Formula; Space group; Method; Remark; Formation energy [eV/atom]; expt.
alpha-Si2Th; -; DFT-LDA; -; -0.7; formation enthalpy = -42 kcal/mol (Cc (tetragonal, α), 298 K)
In3PSb2; P3m1, no. 156; r²SCAN; doubtful: it includes the strain energy of another functional's geometry; -0.2; -